We ran r²SCAN on As32 Be16 Sn15 Tc1(110) (P-4) and found that its γ_surf is 0.83 J m⁻². We ran r²SCAN on In3VO6 (Ia-3) and found that its incompressibility is 177 GPa. We ran r2SCAN+D3 on As2 S1 Te2 (R-3m) (orbitals: As S Te) and found that its monolayer VBM Te(p) fraction is 49 %, its proportion of arsenic s states at the bottom of the conduction band of a free-standing single layer is 6 %, its proportion of arsenic p states at the bottom of the conduction band of a free-standing single layer is 49 %, its proportion of sulfur s states at the bottom of the conduction band of a free-standing single layer is 7 %, its proportion of sulfur p states at the bottom of the conduction band of a free-standing single layer is 0.00 % and its proportion of tellurium s states at the bottom of the conduction band of a free-standing single layer is 10 %. We ran r²SCAN on Li4Pr3Ge4 (Immm) and found that its density ρ is 5.41 g/cc, its energy relative to competing phases is -11 meV/atom and its total DOS at the Fermi energy is 0.24 per eV per atom. We ran r²SCAN on ThCu2Zn9 (I41/amd) and found that its cell volume per atom is 15.0 Å³ per atom. We ran r²SCAN on Nb3 Se6 Tl2 (R32) and found that its elongation of the equilibrium crystal habit is 1, its degree of flatness of the equilibrium particle shape is 4.68, its relative area of the most exposed facet family in the Wulff construction is 70 %, its mean specific surface energy of the Wulff polyhedron is 0.28 J m⁻², its formation energy E_f of 5 nm NPs is -0.853 eV/atom and its sphericity of the Wulff shape is 0.63. When Lu8 O24 V1 Y7 (P-3m1) is calculated with r2SCAN0, the computed E_gap is 4.69 eV. We ran r²SCAN on the (311) surface of BaBi2Ta2O9 (Cmc21) and found that its γ_surf is 1.00 J m⁻². When zeta-V4C3(10-17) is calculated with r²SCAN, the γ_surf is 1.93 J m⁻². We ran r²SCAN on Ag2GaTe3 (Cc) and found that its incompressibility is 46 GPa. When Co23 Zr6 (Fm-3m) is calculated with r2SCAN+rVV10, the density ρ is 8.44 g/cc, the energy relative to competing phases is -40 meV/atom, the E_coh is 5.39 eV/atom and the total DOS at the Fermi energy is 0.68 per eV per atom. We ran G0W0@r2SCAN on Ga2 Ge1 Te4 (I-4) (start: r²SCAN) and found that its minimum direct G0W0 band gap (r2SCAN starting point) is 1.66 eV and its G₀W₀/r²SCAN gap difference E_g(direct) − E_g(fundamental) is 0.93 eV. We ran HSE06 on Al1 Li1 Se4 Zn2 (I-42m) and found that its computed E_gap is 3.16 eV. We ran a learned potential, in random cells that it relaxed and DFT didn't on C3 N2 Ti8 (C2/m) (pair: C N) and found that its ordering energy from a machine-learning potential, with cells relaxed by the potential rather than by DFT is 3 meV/atom. We ran optB86b-vdW on Ba4 Cu1 (C2/m) and found that its E_form is 0.00 eV/atom. We ran r2SCAN+rVV10 on Ge1 Ho3 Te2 (Fddd) and found that its modulus of rigidity (G) is 45 GPa and its Young's modulus is 111 GPa. We ran r²SCAN on Th2Zn2In (Cmmm) and found that its cell volume per atom is 24.3 Å³ per atom. We ran r²SCAN on the (110) surface of HfOs (Pm-3m) and found that its WF is 4.55 eV. We ran r2SCAN+U on neutral v_O in Li9 O40 V21 (I-4) and found that its M_tot(with vacancy) − M_tot(pristine) is 2 μ_B. When Cu4 Ge1 P8 (I41/a) is calculated with r2SCAN+rVV10, the incompressibility is 99 GPa. We ran HSE06 with spin-orbit coupling where it matters, at 300 K on brownmillerite Sr2ScGaO5 and found that its density of states effective mass for electrons m_de with the HSE06 hybrid functional is 0.46 mₑ. When P1 Ta1 Zr1 (Pnma) is calculated with r²SCAN, the density ρ is 9.90 g/cc, the energy relative to competing phases is -62 meV/atom, the E_coh is 6.78 eV/atom and the total DOS at the Fermi energy is 0.45 per eV per atom. When Cd4 Mg12 Se1 Te15(32-51) (R3m) is calculated with r²SCAN, the γ_surf is 0.52 J m⁻². When Ge1 O8 Ti3 (Cmmm) is calculated with r²SCAN, the incompressibility is 239 GPa. We ran RPBE on Zr3Hg (Pm-3n) (remark: +1.13 eV and +0.86 eV on other faces) and found that its E_ads(H) − E_ads(OH) (RPBE) is 1.11 eV. When Gd4Ni3Bi8 (P-42m) is calculated with r²SCAN, the E_form is -0.55 eV/atom. We ran r2SCAN+rVV10 on Cd3 Hg8 Te12 Ti1 (P1) and found that its incompressibility is 43 GPa. We ran r2SCANh on Cd2 P1 Sb3 Sn2 (C2) and found that its computed E_gap is 0.45 eV. In the lab, In2 Te1 (phase not stated) shows a formation enthalpy of -19 kcal/mol (298 K). When In2 Te1 (P-3m1) is calculated with r2SCAN+rVV10, the E_form is -0.27 eV/atom. We ran r²SCAN on Co2 Fe3(112) (I4/mmm) and found that its γ_surf is 2.88 J m⁻². We ran r²SCAN on Ga3 Ir1(001) (P42/n) (remark: perhaps lowered by a distortion) and found that its γ_surf is 1.13 J m⁻². We ran r2SCAN+U+rVV10 with independent particles and HSE06's gap, at long wavelengths on CrMo7Br16Cl8 (Cm) (gap: HSE06, wavelength: 589, thickness: 500) and found that its static refractive index in the independent-particle approximation is 2.10 and its static birefringence Δn (IPA) is 0.196.